Crystal	Space group	Theory	Result
NaSe8Tl2U3	R3m, rhombohedral	r²SCAN+rVV10	zz component of the Na electric-field-gradient tensor in its principal axis system -0.14 ×10²¹ V/m²; sodium electric field gradient (EFG) asymmetry parameter 0.40; Na NQCC (absolute value) 0.345 MHz; Na NQR frequency ν_NQR (highest line) 0.177 MHz
AlLaZn2	Cmcm, orthorhombic	r2SCAN meta-GGA	zz component of the La electric-field-gradient tensor in its principal axis system 2.88 ×10²¹ V/m²; lanthanum electric field gradient (EFG) asymmetry parameter 0.92; La NQCC (absolute value) 14.4 MHz; La NQR frequency ν_NQR (highest line) 2.80 MHz; zz component of the Zn electric-field-gradient tensor in its principal axis system -2.26 ×10²¹ V/m²; zinc electric field gradient (EFG) asymmetry parameter 0.12
Ni2Zn3Zr3	P-62m, hexagonal	r2SCAN meta-GGA	zz component of the Zr electric-field-gradient tensor in its principal axis system 7.41 ×10²¹ V/m²; zirconium electric field gradient (EFG) asymmetry parameter 0.36; Zr NQCC (absolute value) 31.5 MHz; Zr NQR frequency ν_NQR (highest line) 9.23 MHz; zz component of the Ni electric-field-gradient tensor in its principal axis system 5.47 ×10²¹ V/m²; nickel electric field gradient (EFG) asymmetry parameter 0.00
Ca2Rh4Ga3Sn	P-4m2	r2SCAN meta-GGA	zz component of the Ca electric-field-gradient tensor in its principal axis system 0.27 ×10²¹ V/m²; calcium electric field gradient (EFG) asymmetry parameter 0.52; Ca NQCC (absolute value) 0.263 MHz; Ca NQR frequency ν_NQR (highest line) 0.055 MHz; zz component of the Sn electric-field-gradient tensor in its principal axis system -6.04 ×10²¹ V/m²; tin electric field gradient (EFG) asymmetry parameter 0.00
Br6In2NaPb	R3, rhombohedral	r²SCAN+rVV10	zz component of the Na electric-field-gradient tensor in its principal axis system 0.073 ×10²¹ V/m²; sodium electric field gradient (EFG) asymmetry parameter 0.31; Na NQCC (absolute value) 0.184 MHz; Na NQR frequency ν_NQR (highest line) 0.093 MHz; zz component of the Pb electric-field-gradient tensor in its principal axis system -1.07 ×10²¹ V/m²; lead electric field gradient (EFG) asymmetry parameter 0.76
Cu2Se4ThTl2	C2/m, monoclinic	r²SCAN+rVV10	zz component of the Tl electric-field-gradient tensor in its principal axis system -3.49 ×10²¹ V/m²; thallium electric field gradient (EFG) asymmetry parameter 0.49; zz component of the Cu electric-field-gradient tensor in its principal axis system 1.15 ×10²¹ V/m²; copper electric field gradient (EFG) asymmetry parameter 0.30; Cu NQCC (absolute value) 6.13 MHz; Cu NQR frequency ν_NQR (highest line) 3.11 MHz
Mg4Zn3	P6/mmm, hexagonal	r2SCAN meta-GGA	zz component of the Zn electric-field-gradient tensor in its principal axis system 4.36 ×10²¹ V/m²; zinc electric field gradient (EFG) asymmetry parameter 0.23; Zn NQCC (absolute value) 12.9 MHz; Zn NQR frequency ν_NQR (highest line) 3.82 MHz
C12H11IN2O	P-1, triclinic	r²SCAN+rVV10	zz component of the O electric-field-gradient tensor in its principal axis system -14.0 ×10²¹ V/m²; oxygen electric field gradient (EFG) asymmetry parameter 0.43; O NQCC (absolute value) 8.64 MHz; O NQR frequency ν_NQR (highest line) 2.51 MHz; zz component of the I electric-field-gradient tensor in its principal axis system 107 ×10²¹ V/m²; iodine electric field gradient (EFG) asymmetry parameter 0.06
Y2MgRh4As3	P-4m2	r2SCAN meta-GGA	zz component of the Y electric-field-gradient tensor in its principal axis system 4.02 ×10²¹ V/m²; yttrium electric field gradient (EFG) asymmetry parameter 0.59; zz component of the Mg electric-field-gradient tensor in its principal axis system -1.07 ×10²¹ V/m²; magnesium electric field gradient (EFG) asymmetry parameter 0.00; Mg NQCC (absolute value) 5.16 MHz; Mg NQR frequency ν_NQR (highest line) 1.55 MHz
CaO9P2Ti2	Pnma, orthorhombic	r²SCAN+U	zz component of the Ca electric-field-gradient tensor in its principal axis system 1.26 ×10²¹ V/m²; calcium electric field gradient (EFG) asymmetry parameter 0.49; Ca NQCC (absolute value) 1.24 MHz; Ca NQR frequency ν_NQR (highest line) 0.260 MHz
NbPtTa3	P21/m, monoclinic	r2SCAN meta-GGA	zz component of the Nb electric-field-gradient tensor in its principal axis system 5.32 ×10²¹ V/m²; niobium electric field gradient (EFG) asymmetry parameter 0.52; Nb NQCC (absolute value) 41.2 MHz; Nb NQR frequency ν_NQR (highest line) 6.71 MHz
ordered EuI0.5Br1.5	P63mc, hexagonal	r²SCAN+rVV10	zz component of the I electric-field-gradient tensor in its principal axis system 1.06 ×10²¹ V/m²; iodine electric field gradient (EFG) asymmetry parameter 0.00; I NQCC (absolute value) 17.6 MHz; I NQR frequency ν_NQR (highest line) 5.27 MHz
MoN4Rb2Ti	I-4, tetragonal	r2SCAN meta-GGA	zz component of the Ti electric-field-gradient tensor in its principal axis system 1.04 ×10²¹ V/m²; titanium electric field gradient (EFG) asymmetry parameter 0.00; Ti NQCC (absolute value) 6.24 MHz; Ti NQR frequency ν_NQR (highest line) 1.34 MHz; zz component of the Mo electric-field-gradient tensor in its principal axis system 1.26 ×10²¹ V/m²; molybdenum electric field gradient (EFG) asymmetry parameter 0.00
Hf5Mn4Co	P4/mmm	r2SCAN meta-GGA	zz component of the Co electric-field-gradient tensor in its principal axis system -2.39 ×10²¹ V/m²; cobalt electric field gradient (EFG) asymmetry parameter 0.00; Co NQCC (absolute value) 24.3 MHz; Co NQR frequency ν_NQR (highest line) 5.20 MHz
BiNb3Ti4	P4/mmm, tetragonal	r2SCAN meta-GGA	zz component of the Ti electric-field-gradient tensor in its principal axis system -2.16 ×10²¹ V/m²; titanium electric field gradient (EFG) asymmetry parameter 0.78; Ti NQCC (absolute value) 12.9 MHz; Ti NQR frequency ν_NQR (highest line) 2.59 MHz; zz component of the Bi electric-field-gradient tensor in its principal axis system -0.35 ×10²¹ V/m²; bismuth electric field gradient (EFG) asymmetry parameter 0.00
C18H15BrNO3P	P-1, triclinic	r²SCAN+rVV10	zz component of the Br electric-field-gradient tensor in its principal axis system 73.1 ×10²¹ V/m²; bromine electric field gradient (EFG) asymmetry parameter 0.09; Br NQCC (absolute value) 546 MHz; Br NQR frequency ν_NQR (highest line) 273 MHz